Simulation summary

* rhombohedral Pb3SnS3Se in R3m, rhombohedral: r²SCAN (remark: doubtful) hole mass (harmonic mean over directions) 0.113 m_e
* TmPtSb in F-43m: GGA-PBEsol lattice constant a 6.522 Å
* MnPd14Ag in P4/mmm, neutral B interstitial, 32-atom cell, from the pure elements: GGA-PBEsol formation energy -1.14 eV
* RbKSn2Bi2 in P3m1, neutral Sn vacancy (site 1 of 2), 24-atom cell: r²SCAN mean outward shift of the defect site's first shell of neighbours -0.153 Å, largest shift of a host atom 0.157 Å
* tetragonal Zr5TiSi4 in P4/m, tetragonal: r²SCAN formation energy -0.91 eV/atom
* tetragonal Ta4CoP in P4/mcc, tetragonal, neutral hydrogen interstitial defect, 24-atom cell, μi = μi(pure element): GGA-PBEsol formation energy -0.12 eV
* monoclinic MoGe11N16 in P2/m, monoclinic: LDA (remark: doubtful: the moment doesn't fit the electron count, so bands are partly filled on this k-mesh) largest spin moment on one atom 1.104 μB
* monoclinic Ga2AlNAs2 in Cm, monoclinic: r2SCAN+SOC density of states within about 0.2 eV of the Fermi level 0.018 states/eV per atom
* YSc8 in I4/mmm, (110) surface, 20.7 Å film: PET-OMat-S (machine-learned potential) surface energy 1.00 J/m2
* orthorhombic CoPSe(001) in Pbca, orthorhombic, d_slab = 11.1 Å: WC electron affinity 4.49 eV
* monoclinic Cs2Cd2SPo2(010) in C2/m, monoclinic, d_slab = 9.4 Å: HSE06 ionization potential 5.01 eV
* trigonal NbMoCu2Al8 in P312, trigonal, neutral antisite molybdenum on the copper sublattice (next to 9 Al and 3 Mo), supercell of 36 atoms: r²SCAN density of states within about 0.4 eV of the Fermi level 0.499 states/eV per atom
* triclinic TlPb5Sn2S4Se4 in P1, triclinic, dopants close together: vdW-DF-cx (remark: doubtful: it includes the strain energy of another functional's geometry) interaction energy of the pair (negative for attraction) 0.119 eV
* tetragonal Pt4NiCu4(001) in I4/mmm, tetragonal, d_slab = 3.7 Å: HSE06 magnetic moment 0.19 μB/atom
* orthorhombic VFe2C in Pna2_1, orthorhombic: PBEsol+DMFT largest lasting moment of a d shell in the paramagnet 0.700 μB, largest instantaneous moment of a d shell 1.925 μB, mass enhancement of the quasiparticles 1.760
* trigonal TaVN in P3m1, trigonal: r2SCAN+SOC (remark: doubtful: it includes the strain energy of another functional's geometry) formation energy -0.94 eV/atom
* L12 AgCu3 in Pm-3m, (111) surface, 6.4 Å film: MS-B86bl (remark: doubtful: the k-mesh, or the interpolation on it, may be too coarse) density of states within about 0.2 eV of the Fermi level 0.584 states/eV per atom
* Mg2Cd2HgSSe4 in Pm: r²SCAN mean distance from Cd to its 4 nearest neighbours 2.634 Å, mean distance from Hg to its 4 nearest neighbours 2.651 Å
* hexagonal Sc2PdGa3 in P6_3/mmc, hexagonal, neutral gallium vacancy, 36-atom cell, μi = μi(pure element): r²SCAN formation energy 1.61 eV
* 2H-MoSSe, isolated sheet, 2 monolayers: SCAN hole mass (harmonic mean over directions) 1.280 m_e
* monoclinic SrVO3 in P2_1/m, monoclinic: HSE06 calculated band gap 2.51 eV
* hexagonal LaAg2Sn in P6_3/mmc, hexagonal, substitutional germanium on the tin site, 1 of 8 replaced: HSE06 substitution energy 0.61 eV
* orthorhombic Sr2Au3CuGa4 in C222, orthorhombic, substitutional germanium on the gallium site (site 1 of 3), 1 of 12 replaced: N12 density of states within about 0.4 eV of the Fermi level 0.441 states/eV per atom
* BaAu2SnSb in I-4m2, (100) surface, 4.7 Å film: GGA-PBEsol work function 3.61 eV